At the DFT (r2SCAN) level, CdZn2Se3 (P3m1, trigonal) shows a frequency of the lowest Γ-point optical mode (negative values denote imaginary frequencies) of 25.59 1/cm, a mean phonon thermal conductivity κ_ph at a temperature of 300 K of 5.829 W m⁻¹ K⁻¹, a κ_L perpendicular to c at 300 K of 6.498 W m⁻¹ K⁻¹ and an average lattice thermal conductivity of the isotopically pure crystal at 300 K of 6.026 W m⁻¹ K⁻¹.
At the DFT (PBEsol) level, Cs2PtS2 (Immm) shows a frequency of the lowest Γ-point optical mode (negative values denote imaginary frequencies) of 47.88 1/cm, a mean electronic dielectric constant ε_∞ of 6.045, a mean phonon thermal conductivity κ_ph at a temperature of 300 K of 3.586 W m⁻¹ K⁻¹, an average lattice thermal conductivity of the isotopically pure crystal at 300 K of 3.603 W m⁻¹ K⁻¹ and an orientationally averaged refractive index in the long-wavelength limit of 2.459.